DFT results

hexagonal La2O3 in P-3m1, interstitial H, charge -1
functional: r2SCAN
remark: such values missed their lab check
initial-state O 1s BE shift vs. the perfect crystal (avg. of 6 atoms, 2.6 Å from defect center): -0.09 eV
initial-state O 1s BE shift vs. the perfect crystal (avg. of 2 atoms, 3.0 Å from defect center): -0.01 eV
initial-state O 1s BE shift vs. the perfect crystal (avg. of 2 atoms, 4.6 Å from defect center): -0.13 eV

Si, Al_{Si}–C_{Si} pair, charge -1, C3v symmetry, atom: the defect's Al, with 1 C and 3 Si as neighbours
functional: r2SCAN
maximum eigenvalue of the atom's 3×3 on-site Hessian block (all other atoms frozen): 11.6 eV/Å²
on-site force constant along the intermediate principal axis (all other atoms fixed): 10.3 eV/Å²
self-force constant along the softest principal axis with the rest of the lattice frozen: 10.1 eV/Å²

SiMe3(NMe2) adsorbed on fluorinated anatase TiO2(101), with 5.2 terminal F and 5.2 bridging F per nm², molecular adsorption, coverage 0.86 nm⁻²
functional: r²SCAN+rVV10
remark: the gap nearly closes, so it's sensitive to the cell and method
shortest nonbonded H···Ti distance between adsorbate H and surface Ti: 3.29 Å
largest change in Si-N bond length on adsorption: 0.043 Å
largest change in Si-C bond length on adsorption: -0.014 Å
largest change in C-N bond length on adsorption: -0.010 Å

wurtzite-phase Al0.67Sc0.33N(0001) capacitor with SrO-terminated SrRuO3(001) top and bottom electrodes shorted together, 8 cation planes thick, ordered alloy with zigzag chains of the rarer cation, cubic perovskite SrRuO3 strained to fit the film, abrupt single-domain model, polarity named as it started, planes counted from the interface that the polarization points away from
functional: r²SCAN+rVV10
remark: not checked against measurements; the electrode is strained by up to 6.2%; the film didn't stay uniform, so its phase and any polarization are only the starting ones; an electrode reconstructed
layer-projected DOS at the Fermi energy, cation layer 1: 0.022 per eV per cation
layer-projected DOS at the Fermi energy, cation layer 2: 0.010 per eV per cation
layer-projected DOS at the Fermi energy, cation layer 3: 0.0037 per eV per cation
layer-projected DOS at the Fermi energy, cation layer 4: 0.00087 per eV per cation
layer-projected DOS at the Fermi energy, cation layer 5: 0.00034 per eV per cation
layer-projected DOS at the Fermi energy, cation layer 6: 0.00017 per eV per cation

amorphous gallium zinc oxide with an atomic Ga:Zn ratio of 1:5, Zn atom (bonded to 3 O and 1 H; to 4 O without the defect; 1.77 Å from the defect) at an O vacancy holding two H (charge +2; as one H on metal and a hydroxyl; the missing O was bonded to 4 Zn; nearest metals Zn at 2.1 Å, Zn at 2.2 Å, Zn at 2.3 Å, Zn at 2.8 Å and Zn at 3.7 Å)
functional: r2SCAN
remark: such values missed their lab check; a learned potential made the glass
QCC C_Q for Zn-67: -21.7 MHz
quadrupolar asymmetry parameter ηQ: 0.15

cubic Cu-Au compound CuAu3 in Pm-3m, #221
functional: PBEsol
remark: not checked against measurements
ballistic conductance per unit area across the (001) plane: 0.674 ×10¹⁵ S/m²
ballistic conductance per unit area across the (110) plane: 0.701 ×10¹⁵ S/m²
ballistic conductance per unit area across the (111) plane: 0.683 ×10¹⁵ S/m²
average Sharvin conductance per unit area over all plane orientations: 0.687 ×10¹⁵ S/m²

c-In2O3, Mg_{In}, charge +1, spin 1, on the In site with 6 O at a mean 2.19 Å, about C1 symmetry, nucleus: In with 6 O at 2.13 to 2.20 Å, 2.2 Å from the atom with the most spin
functional: DD-PBE0 on HSE06 geometries
remark: a lower, rearranged state exists
CQ(¹¹⁵In): -96.7 MHz
Voronoi spin population of the atom: -0.009 electrons

C in Fd-3m, Si on C's site next to interstitial C, charge -2, Cs symmetry, local vibrational mode: the 2nd highest of 2
functional: RPBE at r²SCAN's lattice
ν_harm: 1633 cm^-1